Simulation summary

UGeTe4 [Cmc21] | the free ion's multiplets | theoretical free-ion effective moment per f ion at 300 K: 3.7 μB